Simulation summary

Calculations on RhSb (Pnma) with DFT (r2SCAN) yield a magnetic moment per atom of 0.0 μ_B/atom.

Calculations on the (11-23) surface of TiVO3 (R3c) with DFT (r2SCAN) yield a surface energy σ of 1.6 J m-2.